{"formula": "MnCl2 (bulk)", "sg": "R-3m", "case": "etch reaction MnCl2(s) + 2 CF3COOH(g) → Mn(CF3COO)2(g) + 2 HCl(g)", "xc": "RPBE//r2SCAN+rVV10", "remark": "only r2SCAN+rVV10 has a lab check's verdict", "net reaction energy per atom removed [eV]": 1.44}
{"formula": "NiCl2(10-14) carrying one additional NiCl2 formula unit", "case": "reaction Ni* + 2 Cl* + 2 NMe3(g) → NiCl2(NMe3)2(g) at the added Ni atom (originally bonded to 4 Cl), simulation cell with a 1.44 nm² cross-section parallel to the surface", "xc": "ωB97M-V//r2SCAN+rVV10", "remark": "not checked against measurements", "net reaction energy per atom removed [eV]": -1.23}
{"formula": "five-coordinate site of GaF3(01-12)", "case": "reaction Ga* + 3 F* + Hacnac(g) → Ga vacancy + GaF2(acnac)(g) + HF(g) (acnac = 4-iminopent-2-en-2-olate) at a top Ga atom (originally bonded to 5 F), simulation cell with a 2.01 nm² cross-section parallel to the surface", "xc": "rev-vdW-DF2//r2SCAN+rVV10", "remark": "r2SCAN+rVV10 missed its lab check on which materials etch", "net reaction energy per atom removed [eV]": 2.74}
{"formula": "(110)-oriented NiF2 surface", "case": "reaction Ni* + 2 F* + 2 Zn(C2H5)2(g) → Ni vacancy + Ni(C2H5)2(g) + 2 ZnF(C2H5)(g) at a top Ni atom (originally bonded to 5 F), simulation cell with a 1.20 nm² cross-section parallel to the surface", "xc": "r2SCAN+rVV10", "remark": "this method missed its lab check on which materials etch", "net reaction energy per atom removed [eV]": 4.83}